Calculated properties

FeAs in contact with β-Ga₂O₃(100) by r2SCAN with HSE06 band edges (remark: this method failed its lab check) → electron Schottky barrier 0.59 eV, hole Schottky barrier 3.60 eV
P42/mnm MoO2(101) on P-4m2 CdZnTe2(100) [zincblende (110)] by r2SCAN+rVV10 (remark: this method failed a lab check: work of separation) → work of separation W_sep 0.63 J/m2
Al₂O₃–crystalline CuV interface, with 7 O/nm² at the interface by DFT-r2SCAN (remark: a learned potential made the glass; this method failed its lab check) → EWF 4.356 eV
ScSi on Si(001), with segregated Pt by r2SCAN with HSE06 band edges (remark: this method failed its lab check) → electron Schottky barrier 0.51 eV, hole Schottky barrier 0.61 eV
ZrO₂–crystalline Ir₃Au interface by DFT-r2SCAN (remark: a learned potential made the glass) → separated-electrode WF 5.486 eV, work of separation W_sep without relaxation 1.456 J/m2
AlAs₀.₁₂₅P₀.₈₇₅/GaP heterojunction (substrate: AlP(110)) by HSE06 with spin–orbit coupling → conduction band offset ΔEc (positive if lower in AlAs₀.₁₂₅P₀.₈₇₅) 0.570 eV, valence band offset ΔEv (positive if lower in GaP) -0.488 eV, computed Eg(AlAs₀.₁₂₅P₀.₈₇₅) 2.119 eV, computed Eg(GaP) 2.201 eV
Pm-3m BaSnO3(100) on P4/nmm BaHfN2(001) by r2SCAN+rVV10 → work of separation W_sep 3.44 J/m2, smallest cross-interface atomic separation 2.15 Å, dipole-induced potential shift at the interface 2.71 eV
F4̄3m GaP(110) grown on Pnma LaGaO₃(001) by r2SCAN+rVV10 with HSE06 band edges → valence band offset ΔEv (positive if lower in LaGaO₃) 3.30 eV, conduction band offset ΔEc (positive if lower in LaGaO₃) 0.01 eV